DFT results

| compound | space group | method | calculated DD-RSH-CAM minimum direct gap minus fundamental gap [eV] |
|---|---|---|---|
| Sr2Al2SiO7 | P21 | DD-RSH-CAM with spin-orbit coupling | 0.20 |